Simulation summary

## amorphous InGaZnO4 quenched at 3 K/ps, H on metal at an O vacancy holding one H (charge +1)
HSE06 on r²SCAN geometries results
remark: such values missed their lab check, which had only other elements; a learned potential made the glass; some sites include a lasting rearrangement of the glass
unsigned quadrupolar coupling C_Q of the ²H nucleus, average of 21 sites: 0.059 MHz
min. absolute ²H QCC (C_Q, 21 sites): 0.029 MHz
maximum magnitude of the ²H quadrupolar coupling constant C_Q over 21 sites: 0.102 MHz
²H NQCC (C_Q) magnitude scatter (1σ, N = 21 sites): 0.019 MHz
size of the quadrupole coupling C_Q of ²H (mean over the 5 sites where it's bonded to 1 Ga and 1 Zn): 0.074 MHz
size of the quadrupole coupling C_Q of ²H (mean over the 3 sites where it's bonded to 2 In): 0.058 MHz